Q: What does r²SCAN give for the Te–vacancy pair moving on the Si sublattice in silicon (path: the lowest for long-range travel, charge 0) (remark: a change of spin could lower the barrier; this method missed its lab check)?
A: The lowest principal value of the elastic dipole difference, saddle point minus orientation-averaged ground state (positive = expansive) is -13.9 eV, the ΔP2 (ΔP1 ≤ ΔP2 ≤ ΔP3), principal values of the saddle-point elastic dipole minus the orientation-averaged ground-state dipole, positive = expansive is -3.6 eV and the largest principal value of the saddle-point elastic dipole tensor relative to the orientationally averaged ground-state dipole tensor (positive for lattice expansion) is 0.6 eV.

Q: What does r²SCAN give for ruthenium metal (P63/mmc) (under uniaxial tension along [2-1-10], all other stress components relaxed) (remark: this method missed its lab check)?
A: The tensile σ_ideal (first true-stress peak) is 30.9 GPa and the theoretical strength as a fraction of the modulus of elasticity E is 0.060.

Q: What does r²SCAN give for bcc-W(001)/F/bcc-W(001) with an interfacial F areal density of 8.3 nm⁻² (written bottom/top, parallel close-packed rows) (remark: an idealized interface)?
A: The net Bader charge per unit area of the F is -6.1 e/nm².

Q: What does harmonic transition-state theory on rev-vdW-DF2 give for the reaction AlFI2* → AlI2* + F* on Al/Ni-terminated NiAl(110) (remark: this method missed its lab check on barriers)?
A: The base-10 logarithm of the per-site reverse rate constant in s⁻¹ at 300 °C and unit coverages is 12.0 and the log₁₀ of the surface reaction probability per collision from the gas phase at 300 °C is 0.0.

Task: estimate the PBEsol result for the surface step with line direction [1-10] on the (110) plane of tungsten disilicide (C11b structure, unreconstructed, one layer high, from the vicinal (1 1 -1) surface with terraces 7.8 Å wide, second lowest-energy edge termination in PBEsol at midway chemical potentials, whose least coordinated atom is Si with 5 neighbours, stoichiometric) (remark: such dipoles came out smaller than the few measured ones).
Answer: step-edge dipole p_step per unit cell along the step (positive if the work function drops) -0.231 D

Q: What does ωB97M-V//ωB97X-D3(BJ) give for dissociative ionization of gas-phase CoH(CO)2 by electron impact to give Co(CO)2⁺ + H + 2e⁻ (remark: not checked against measurements)?
A: The 0 K thermochemical threshold energy is 8.90 eV.

Task: estimate the RPBE result for RuAl (CsCl prototype), Σ3 (111)[1-10] symmetric tilt grain boundary, Ti on Ru site (1 solute atom per 0.62 nm²) (remark: not checked against measurements; the fracture surfaces are metastable).
Answer: solute-induced change in the work of separation per solute atom in the Rice-Wang model, lowest-energy site on either fracture surface (negative = embrittling) -1.74 eV

Q: What does optB88-vdW//r2SCAN+rVV10 give for the reaction [C4H7O2]* + MoO2Cl2 → Cl* + [C4H7O2]MoO2Cl* at a full inhibitor layer of butanoic acid (bound by nPrCOOH + OH* → C4H7O2* + H2O; 4.5 per nm²) on amorphous Al2O3 with 7.2 OH per nm² (1.11 nm² cell) (remark: not checked against measurements; in the adsorbed product the ligand only bridges to the surface; one patch of a glass that a learned potential made; the slab has a lower form)?
A: The ΔE, separated reactants → adsorbed products is 0.40 eV.

Q: What does r2SCAN on PBEsol geometries give for a random distribution of interstitial oxygen in niobium trialuminide (I4/mmm) (tetragonal D022, 6.2 defects for every 100 host lattice sites)?
A: The rough proportion of the projected density of states (PDOS) at the Fermi energy due to aluminum is 8 %, the rough proportion of the projected density of states (PDOS) at the Fermi energy due to niobium is 89 % and the rough proportion of the projected density of states (PDOS) at the Fermi energy due to oxygen is 3 %.

Q: What does LDA give for boron-doped wurtzite Al0.67Sc0.33N (16.7% of cation sites) ((0001) thin film under -2% biaxial strain, one quasirandom Al24Sc16B8N48 supercell, monodomain state) (remark: not checked against measurements)?
A: The elastic stiffness constant C11 is 306 GPa, the elastic stiffness constant C12 is 174 GPa, the elastic stiffness constant C13 is 139 GPa, the elastic stiffness constant C33 is 232 GPa and the elastic stiffness constant C44 is 83 GPa.

Task: estimate the r2SCAN-D4//ωB97X-D3(BJ) result for the gas-phase dissociative ionization e⁻ + InMe2(nPr) → InMe(nPr) + CH3⁺ + 2 e⁻ (remark: not checked against measurements).
Answer: 0 K thermochemical threshold energy 12.56 eV

Q: What does LC-ωPBE-D3(BJ)/SMD//B3LYP-D4 give for the aqueous reaction H2O2 + Si(OH)2(OSiH3)2 → Si(OH)2(OOH)(OSiH3) + SiH3(OH) (undissociated molecules at 1 mol/L in pure water, no explicit solvent) (remark: checked against only a few measurements)?
A: The Gibbs free energy change for the reaction at 25 °C is 36.0 kJ/mol.

Task: estimate the r2SCAN+rVV10 result for In-substituted Pbca Hf0.5Zr0.5O2 (antipolar orthorhombic), In/(all cations) = 12.5%, compensating O vacancy site fraction = 3.12% (unstressed, disorder represented by a single Hf14Zr14In4O62 quasirandom cell).
Answer: average Bader charge per In atom 1.99 e, average Bader charge per Hf atom 2.72 e, average Bader charge per Zr atom 2.69 e and average Bader charge per O atom -1.35 e

Task: estimate the HSE06 on r2SCAN geometries result for a Ga atom (bonded to 4 O; 2.85 Å from the defect) at an O vacancy holding two H (charge +2; as one H on metal and a hydroxyl; the missing O was bonded to 2 Ga and 1 Zn; nearest metals Ga at 1.8 Å, Zn at 1.9 Å, Ga at 2.4 Å, In at 2.8 Å and Zn at 3.6 Å) in a-InGaZnO4 obtained at a quenching rate of 270 K ps⁻¹ (remark: such values missed their lab check; a learned potential made the glass; includes a lasting rearrangement of the glass).
Answer: ⁷¹Ga QCC (C_Q) 15.3 MHz

Q: What does ωB97M-V//ωB97X-D3(BJ) give for gaseous CClBrI2 (name: bromochlorodiiodomethane)?
A: The I 5p AO contribution to the excess-electron MO (optimized anion) is 49 %, the C 2p AO contribution to the excess-electron MO (optimized anion) is 21 %, the C 2s AO contribution to the excess-electron MO (optimized anion) is 15 %, the Br 4p AO contribution to the excess-electron MO (optimized anion) is 6 %, the Cl 3p AO contribution to the excess-electron MO (optimized anion) is 5 % and the root-mean-square radius of the excess electron's orbital at the optimized anion geometry is 2.3 Å.

Q: What does RPBE//r2SCAN+rVV10 give for the ligand transfer F* + Al(CH3)3 → CH3* + AlF(CH3)2, which hands CH3 to a top Y atom (originally bonded to 8 F) on (010) YF3 surface (1.66 nm^2 surface supercell) (remark: not checked against measurements)?
A: The adsorption energy before reaction (negative if bound) is 0.07 eV, the ΔE (separated reactants → separated products) is 0.90 eV, the energy change from the separated reactants to the products as adsorbed, desorption not included is 0.30 eV and the ΔE_des of the gaseous product is 0.60 eV.